Computed values

crystal  case  theory  narrowest C-Mo-Cp angle [°]  largest C–Mo–Cp(centroid) angle [°]  ∠Cl–Mo–Cp [°]
gaseous MoCpCl(CO)2⁺  doublet, cation of: dicarbonylchloro(cyclopentadienyl)molybdenum  ωB97X-D3(BJ)  112  113  133